1. a-SiO<sub>2</sub> slab with 4.1 surface OH per nm², reaction O-H* + GeH4 → O-GeH3* + H2, at a gas pressure of 10 Pa, in a 1.45 nm² simulation cell: transition-state theory on ωB97M-V//r2SCAN+rVV10 (remark: r2SCAN+rVV10 missed its lab check on sticking probabilities; one patch of a glass that a learned potential made; the adsorbed and transition states count from slightly different forms of the surface; the slab has a lower form) base-10 logarithm of the per-site net rate in s⁻¹ at 150 °C, assuming no competing reactions -16.3, base-10 logarithm of the per-site net rate in s⁻¹ at 250 °C, assuming no competing reactions -13.0, base-10 logarithm of the per-site net rate in s⁻¹ at 350 °C, assuming no competing reactions -10.7, base-10 logarithm of the per-site net rate in s⁻¹ at 450 °C, assuming no competing reactions -9.0
2. NH<sub>2</sub>/NH-terminated amorphous Si<sub>3</sub>N<sub>4</sub> (4.3 NH<sub>2</sub>/nm², 4.3 NH/nm²), reaction N-H* + SiH3(NSi2H6) → N-SiH3* + disilazane, at a gas pressure of 10 Pa, in a 1.16 nm² simulation cell: transition-state theory on optB88-vdW//r2SCAN+rVV10 (remark: r2SCAN+rVV10 missed its lab check on sticking probabilities; its edge-sharing tetrahedra may be unusually reactive; one patch of a glass that a learned potential made; the slab has a lower form; with estimated vibrations) base-10 logarithm of the per-site net rate in s⁻¹ at 150 °C, assuming no competing reactions -4.0, base-10 logarithm of the per-site net rate in s⁻¹ at 250 °C, assuming no competing reactions -3.5, base-10 logarithm of the per-site net rate in s⁻¹ at 350 °C, assuming no competing reactions -3.1, base-10 logarithm of the per-site net rate in s⁻¹ at 450 °C, assuming no competing reactions -2.8
3. bare Ru(0001), reaction TiCl4 → TiCl3* + Cl* at a full inhibitor layer of acetylacetone (enol) (bound by Hacac → C5H7O2* + ½ H2; 2.5 per nm²), 1.57 nm² cell, gas at 10 Pa: transition-state theory on rev-vdW-DF2//r2SCAN+rVV10 (remark: not checked against measurements; from a constrained structure, not a true saddle; other bonds change too; the inhibitors move aside, over an unknown barrier; the product can fall back, so it assumes a further step that takes 1 s; the top may be a constrained point on the way into the layer; with estimated vibrations) base-10 logarithm of the per-site net rate in s⁻¹ at 150 °C, assuming no competing reactions -2.3, base-10 logarithm of the per-site net rate in s⁻¹ at 250 °C, assuming no competing reactions -4.3, base-10 logarithm of the per-site net rate in s⁻¹ at 350 °C, assuming no competing reactions -5.6
4. a-Al<sub>2</sub>O<sub>3</sub> slab with 7.2 surface OH per nm², reaction O-H* + Mo(MeCp)(CO)2(NO) → O-Mo(CO)2(NO)* + MeCpH (Mo(MeCp)(CO)2(NO) = dicarbonyl(methylcyclopentadienyl)(nitrosyl)molybdenum) at a full inhibitor layer of aniline (bound by aniline + OH* → C6H6N* + H2O; 4.5 per nm²), less one molecule per cell,, at a gas pressure of 10 Pa, in a 1.11 nm² simulation cell: transition-state theory on ωB97M-V//r2SCAN+rVV10 (remark: not checked against measurements; from a constrained structure, not a true saddle; one patch of a glass that a learned potential made; the final products' energy is unknown; the slab has a lower form; with estimated vibrations) base-10 logarithm of the per-site net rate in s⁻¹ at 150 °C, assuming no competing reactions -50.0, base-10 logarithm of the per-site net rate in s⁻¹ at 250 °C, assuming no competing reactions -40.9, base-10 logarithm of the per-site net rate in s⁻¹ at 350 °C, assuming no competing reactions -34.7